| Crystal | Space group | Case | experimental value | Functional | Remark | Result |
|---|---|---|---|---|---|---|
| MgTiTeO6 | #149 | - | - | r2SCAN+U | - | incompressibility 210 GPa |
| Ti2O3 | #9 | - | Ti2O3 (R-3c): formation enthalpy = -1520 kJ/mol (298 K) | r2SCAN+U | - | enthalpy of formation -3.1 eV/atom |
| Hg2Ni3TeO8 | P4332 | temperature: 300 | - | Boltzmann equation in r2SCAN+U | without scattering by spins | r2SCAN+U BTE lattice thermal conductivity κ_lat at 300 K, averaged over x, y and z 1.07 W/mK; lowest directional κL at 300 K (r2SCAN+U, phonon BTE) 1.07 W/mK; ratio of maximum to minimum directional lattice thermal conductivity at 300 K from the Boltzmann transport equation with r2SCAN+U 1.00 |
| Bi3PTe2Br2 | #160 | - | - | HSE06 with spin-orbit coupling | - | direct–fundamental bandgap difference ΔEg in HSE06 with SOC 0.01 eV; valley splitting at the valence band maximum (HSE06) 0.000 meV; HSE06 Rashba fraction of the CBM spin texture 100 % |